When YInAsBr3 in Pmmm is calculated with MACE-MPA-0 (machine-learned potential), the excess enthalpy over a mechanical mixture of P4/mmm Y2AsBr3 and P4/mmm In2AsBr3 is -5.708 meV per atom.